DFT results

Ta$_{3}$ZrW$_{2}$ (P4/mmm), +1% uniaxial strain along [001]; EAM (force field); energy relative to the unstrained cell: 0.658 meV/atom; uniaxial stress, positive in tension: 1.190 GPa
Sn$_{2}$Si$_{3}$C$_{4}$Ge (P3m1), -0.5% uniaxial strain along [11-20]; PET-MAD-S 1.6 (machine-learned potential); energy relative to the unstrained cell: 0.239 meV/atom; uniaxial stress, positive in tension: -1.088 GPa
rhombohedral MoS$_{2}$, -2.4% biaxial strain in the (0001) plane, other dimensions held; r²SCAN+D3(BJ); energy relative to the unstrained cell: 20.75 meV/atom; mean in-plane stress, positive in tension: -7.891 GPa
cubic CsCdCl$_{3}$ (Pm$\bar{3}$m), +4.5% biaxial strain in the (001) plane; SevenNet-0+D3(BJ) (machine-learned potential); energy relative to the unstrained cell: 20.15 meV/atom; mean in-plane stress, positive in tension: 2.250 GPa
Hf$_{2}$Ge (I4/mcm), -2% biaxial strain in the (001) plane; DFT-HSE06 (remark: doubtful); energy relative to the unstrained cell: 12.45 meV/atom
L21 NbCo$_{2}$Al, +3% shear strain between [001] and [110]; PET-OMat-S (machine-learned potential); energy relative to the unstrained cell: 4.013 meV/atom; shear stress: 3.220 GPa
zinc-blende SiGe, -1.2% biaxial strain in the (110) plane; GFN1-xTB (tight binding); energy relative to the unstrained cell: 3.096 meV/atom; mean in-plane stress, positive in tension: -1.823 GPa
Zn$_{2}$Ga$_{3}$AlO$_{8}$ (R$\bar{3}$m), +1.5% biaxial strain in the (0001) plane; DFT-r2SCAN; energy relative to the unstrained cell: 5.764 meV/atom; mean in-plane stress, positive in tension: 5.975 GPa